DFT results

WC gives the (110) surface of Ni2GaSi in P4/mmm (3.9 Å film) a computed electronic band gap of 0.00 eV. PBEsol gives NdSeF in P4/nmm a net magnetization of 1.00 μB/atom. HISS predicts that a neutral missing Bi atom (VBi) in a sheet of CaBi2S4 (28-atom cell) (remark: doubtful) has an IP of 6.81 eV. HSE12s predicts that a neutral missing Eu atom (VEu) in EuBi2O4Cl in P4/mmm, No. 123 (32-atom cell) has a total spin magnetic moment of the cell of 15 μB and a maximum local spin moment of 5.969 μB.